Simulation summary

Calculations on a two-dimensional crystal of In2Sb4Se4Te5 with r²SCAN yield a lattice constant a of 4.142 Å, a lattice constant b of 11.19 Å and a height between the outermost atoms of 7.215 Å.
Calculations on SrFeGa4 [Pmma] with r²SCAN yield a lattice constant a of 7.768 Å, a lattice constant b of 3.973 Å and a lattice constant c of 7.407 Å.
Calculations on a thin (100)-oriented layer of Cu2Si2Y (slab thickness of about 8 Å) with GGA-PBEsol yield a lattice constant a of 3.928 Å, a lattice constant b of 9.886 Å, a mean distance to the nearest neighbour of 2.449 Å and a height between the outermost atoms of 6.180 Å.
With r²SCAN, we obtain for MnCo4 [I4/m] a lattice constant a of 5.550 Å, a lattice constant c of 3.717 Å, a density of 8.433 g/cm³, a mean distance to the nearest neighbour of 2.430 Å and a shortest distance between two atoms of 2.410 Å.
Calculations on hexagonal Rh3Ta4 [P6/mmm] with r²SCAN yield a lattice constant a of 5.138 Å and a lattice constant c of 4.947 Å.
Calculations on orthorhombic BaSnZn [Cmcm] with GGA-PBEsol yield a lattice constant a of 4.640 Å, a lattice constant b of 8.051 Å, a lattice constant c of 9.774 Å, a density of 5.848 g/cm³, a mean distance to the nearest neighbour of 2.993 Å and a mean distance from Ba to its 12 nearest neighbours of 3.628 Å.
Calculations on Bi substituting for Hg in K2HgSiTe4 [I-42m] (1 in 4) with r²SCAN yield a lattice constant a of 8.600 Å, a lattice constant c of 7.367 Å, a mean distance from the doped site to its 4 nearest neighbours of 3.043 Å and a change in volume per atom of 0.901 %.
Calculations on Co substituting for V in rutile VO2 [P42/mnm] (12.5% Co) with GGA-PBEsol yield a lattice constant a of 4.515 Å, a lattice constant c of 2.783 Å, a mean distance from the doped site to its 6 nearest neighbours of 1.900 Å and a change in volume per atom of -1.604 %.
Calculations on monoclinic ClFeO2Sr [C2/m] with r²SCAN (remark: not the ground state) yield a lattice constant a of 10.08 Å, a lattice constant b of 3.936 Å and a lattice constant c of 9.358 Å.
Calculations on trigonal AlCNSi [P3m1] with HSE06 yield a lattice constant a of 3.088 Å, a lattice constant c of 5.012 Å, a density of 3.254 g/cm³, a mean distance to the nearest neighbour of 1.843 Å and a shortest distance between two atoms of 1.804 Å.
Calculations on HfGeO4 [I41/amd] with HSE06 yield a lattice constant a of 6.645 Å, a lattice constant c of 6.233 Å, a density of 7.605 g/cm³, a mean distance to the nearest neighbour of 1.798 Å and a mean distance from Ge to its 4 nearest neighbours of 1.737 Å.
Calculations on Ni6BSi2 [P31m] with r²SCAN yield a lattice constant a of 6.069 Å and a lattice constant c of 2.821 Å.